Computed values

| crystal | symmetry | case | method | remark | result |
|---|---|---|---|---|---|
| NiPtLa2B2N2 | P-4m2 | - | DFT (PBEsol) | without LO-TO splitting | top zone-centre optical mode 1022 1/cm |
| La3YS6 | P3m1 | -1.5% biaxial strain in the (11-20) plane | PET-OMAD-S (machine-learned potential) | - | volume 24.9 Å³/atom |
| Zn2Cd2S3Te | R3m | -1% biaxial strain in the (0001) plane | SG4 | without LO-TO splitting | top zone-centre optical mode 329 1/cm |
| RuYKH6 | F-43m | - | DFT (PBEsol) | - | heat of formation -0.45 eV atom⁻¹ |
| Os2TiGe | Fm-3m | - | HSE06 hybrid DFT | doubtful | calculated direct band gap 0.744 eV |
| LiFeF4 | Cmmm | +1.6% uniaxial strain along [100] | MACE-MPA-0 (machine-learned potential) | - | maximum zone-centre vibrational frequency of the computational cell 476.2 1/cm; strain energy 1.413 meV/atom; σ_uniaxial (tensile > 0) 2.280 GPa |
| Lu2Ba2O5 | P4/mmm | at 8 GPa | MACE-MPA-0 (machine-learned potential) | - | volume 16.3 Å³/atom |
| MoWTa2 | P4/mmm | - | HSE06 hybrid DFT | - | calculated electronic band gap 0.00 eV |